LuGe (space group No. 63)
functional: DFT (r2SCAN)
density of states within about 0.4 eV of the Fermi level: 0.405 states/eV per atom

In$_2$Te (space group No. 12)
functional: DFT (r2SCAN)
remark: doubtful
density of states within about 0.4 eV of the Fermi level: 0.377 states/eV per atom

L12 Pt$_3$Pb (space group No. 221)
functional: DFT (PBEsol)
density of states within about 0.4 eV of the Fermi level: 0.344 states/eV per atom

V$_2$SnSb (space group No. 51), superlattice with a 2 + 2 repeat
functional: r2SCAN-L
density of states within about 0.4 eV of the Fermi level: 0.720 states/eV per atom

Nb$_2$Cu (space group No. 140)
functional: DFT-LDA
density of states within about 0.4 eV of the Fermi level: 1.023 states/eV per atom

Sc$_3$TiPt$_2$ (space group No. 123)
functional: TM
density of states within about 0.4 eV of the Fermi level: 0.930 states/eV per atom

VMn$_2$ (space group No. 139)
functional: DFT (r2SCAN)
density of states within about 0.4 eV of the Fermi level: 1.092 states/eV per atom

GdZr$_2$Pd$_2$ (space group No. 139)
functional: PBEsol+SOC
density of states within about 0.4 eV of the Fermi level: 1.452 states/eV per atom
largest spin moment on one atom: 6.805 μB
largest orbital moment on one atom, in size: 0.094 μB